Computed values

crystal & space group & method & E_form [eV per atom] & lab value \\
\hline
Mn2Co4GaGe & R-3m & DFT (r2SCAN) & -0.26 & - \\
ordered GaSb0.5P0.5 & I-42d, tetragonal & DFT (r2SCAN) & -0.34 & - \\
La2Pd4AgSb3 & P-4m2, tetragonal & DFT (r2SCAN) & -0.90 & - \\
La2Rh3Al & R-3m & DFT (r2SCAN) & -0.89 & - \\
PdHg & P213, cubic & DFT (r2SCAN) & -0.15 & PdHg (P4/mmm): formation enthalpy = -11.3 kcal/mol \\
LiGaSiF6 & P312, trigonal & DFT (r2SCAN) & -2.99 & - \\
Cu2AuAl & I4/mmm, tetragonal & DFT (r2SCAN) & -0.24 & - \\
Mg30AlVO32 & P4/mmm & r2SCAN+U & -2.97 & - \\
La2SbTe & Pmmn & r2SCAN+rVV10 & -1.72 & - \\
NaBr2F8 & I422, tetragonal & DFT (r2SCAN) & -1.28 & - \\
NiRh4Ga5 & P4/mmm, tetragonal & DFT (r2SCAN) & -0.64 & - \\
Ag3RhBr2F6 & C2/m, monoclinic & DFT (r2SCAN) & -1.25 & - \\
Ba2Pd & Pnnm, orthorhombic & DFT (r2SCAN) & -0.45 & - \\
La5Ir2In & I4/mcm & DFT (r2SCAN) & -0.69 & - \\
NbTe2 & P63/mmc, hexagonal & r2SCAN+rVV10 & -0.53 & - \\
AgPSe3 & P21/c, monoclinic & r2SCAN+rVV10 & -0.06 & - \\